Simulation summary

r2SCAN meta-GGA run on MgCu₄Sn (space group F4̄3m) finished: computed band gap = 0.00 eV
HSE06 hybrid DFT run on LiCaN (space group Pnma) finished: computed band gap = 2.43 eV
r2SCAN meta-GGA run on Zr₅Ge₄ (space group Pnma) finished: E_f = -0.92 eV per atom
r2SCAN meta-GGA run on Tm₆NiTe₂ (space group P6̄2m) finished: relative area of the {0001} form in the equilibrium morphology = 3 %
r2SCAN+rVV10 run on Hg₂BeTe₃ (100) (space group Cmc2₁) finished: ionization energy = 5.23 eV
RPBE run on MnNi₄Zn₃ (011̄8) (space group R3̄m) finished: energy of hydrogen adsorption with the revised Perdew–Burke–Ernzerhof (RPBE) functional = -0.558 eV, energy of adsorption of CO (GGA-RPBE) = -1.49 eV, energy of adsorption of H minus that of CO using the Hammer–Hansen–Nørskov revised PBE (RPBE) functional = 0.93 eV
r2SCAN meta-GGA run on Ti₅WRe₄ (space group R3̄m) finished: volume per atom = 15.1 Å3/atom
r2SCAN meta-GGA run on CsCl-type TiFe, isolated Be solute atom finished: solution energy of Be on the Fe site = -0.23 eV, heat of solution of beryllium on the iron sublattice at the solubility limit = 0.15 eV, misfit volume of substitutional beryllium on the iron sublattice = 0.2 Å^3, Be–vacancy binding energy for Be on the Fe site = -0.08 eV
DFT (PBEsol) run on AgGa₇Al₈Sb₁₆ (space group P1) finished: magnetic moment per atom = 0.00 Bohr magnetons per atom
r2SCAN+U+rVV10 run on tetragonal TiSnO₃ (100) (space group P4mm) finished: ionization energy = 5.15 eV
r2SCAN meta-GGA run on Ba₄Sr₂Y₃Sb₃O₁₈ (11̄0) (space group P1) finished: surface formation energy = 1.15 J m⁻²
r2SCAN meta-GGA run on HoRh4Si2 (space group Pnma), (410) surface finished: surface formation energy = 1.81 J m⁻²
r2SCAN meta-GGA run on Sc₃Tc (space group P6₃/mmc) finished: calculated density = 4.84 g/cm³, signed distance to the hull of all other phases (positive above) = 138 meV per atom, crystal binding energy relative to isolated atoms = 4.63 eV per atom, electronic density of states at the Fermi level N(E_F) = 0.63 per eV per atom
r2SCAN meta-GGA run on Na₄CuTeO₆ (space group C2/c) finished: volume per atom = 11.8 Å3/atom
r2SCAN meta-GGA run on LaFe₃Al₂ (space group Cmmm) finished: current spin polarisation (positive for majority spin) = 61 %, smallest principal value of the plasma frequency tensor = 3.89 eV, plasma frequency maximized over polarization directions = 4.35 eV, bulk resistivity times mean free path, ρ_0λ = 13.9 10⁻¹⁶ Ω m², (ρλ)_min (best transport axis) = 13.2 10⁻¹⁶ Ω m², ρλ figure of merit along the least favorable axis = 14.4 10⁻¹⁶ Ω m²
r2SCAN+rVV10 run on FeTh3Br3 (space group P21/m) finished: E_f = -1.04 eV per atom